Simulation summary

TiWC [P21/c] by DFT (r2SCAN) -> states at the Fermi level 0.25 per eV per atom
CsHgTe [Immm] by r2SCAN+rVV10 shifted to the HSE06 gap -> theoretical onset above band gap 0.01 eV, onset of direct absorption at 10 per μm 2.10 eV, direct absorption at 589 nm 10 per μm, efficiency of an ideal solar cell 0.5 μm thick by direct absorption 31.4 %
CaNi4Bi12 [Im-3] by r2SCAN+rVV10 -> states at the Fermi level per eV per atom of its element (Ca 3d) 0.28, states at the Fermi level per eV per atom of its element (Ni 3d) 0.59, states at the Fermi level per eV per atom of its element (Bi 6s) 0.058, states at the Fermi level per eV per atom of its element (Bi 6p) 0.42
La2TiAu3Al4 [P-4m2] by DFT (r2SCAN) -> electrons per atom (filled shells, La 5d) 2.2, band centre from the Fermi level (filled shells, La 5d) -2.10 eV, electrons per atom (filled shells, La 4f) 0.2, band centre from the Fermi level (filled shells, La 4f) -1.56 eV, electrons per atom (filled shells, Ti 3d) 2.8, band centre from the Fermi level (filled shells, Ti 3d) -0.98 eV
Zn3Ga2Al3 [Cmcm] by DFT (r2SCAN) -> field gradient Vzz (Ga) 3.00 ×10²¹ V/m², field gradient's asymmetry (Ga) 0.07, quadrupole coupling size (Ga) 12.4 MHz, highest NQR line (Ga) 6.21 MHz
C13H12N4O7 [P-1] by r2SCAN+rVV10 -> distance to the next valence band 0.00 eV
Zr3CTe [Cmcm] by DFT (r2SCAN) -> width of hyperbolic range 0.00 eV, mean interband ε2 from 800 to 2500 nm 42
Mg3AuAl3Ge2 [P-62m] by DFT (r2SCAN) -> plasma frequency 3.42 eV, rms Fermi velocity 6.39 ×10⁵ m/s, resistivity times mean free path 27.9 ×10⁻¹⁶ Ω m², lowest plasma frequency 3.35 eV, highest plasma frequency 3.55 eV, resistivity times mean free path along best axis 27.3 ×10⁻¹⁶ Ω m²
CaMnN2 [Pnma] by DFT (r2SCAN) -> quadrupole coupling size (Mn) 29.7 MHz, highest NQR line (Mn) 8.07 MHz
NiPd4Pt4 [I4/mmm] by DFT (r2SCAN) -> magnetisation 0.38 T, spin polarisation at Fermi level -49 %
Ca2MnIr3 [R-3m] by DFT (r2SCAN) -> quadrupole coupling size (Mn) 61.9 MHz, highest NQR line (Mn) 18.5 MHz
Y2Pt3InAl4 [P-4m2] by DFT (r2SCAN) -> states at Fermi level with spin-orbit coupling 0.50 per eV per atom